First-principles data

compound & symmetry & functional & superconducting T_c within the isotropic approximation to Eliashberg theory [K] \\
\hline
Zr2SiN & P63/mmc & isotropic Eliashberg theory in PBEsol & 3.1 \\
Heusler Cu2ZrAl & Fm-3m & isotropic Eliashberg theory in r²SCAN & 0.1 \\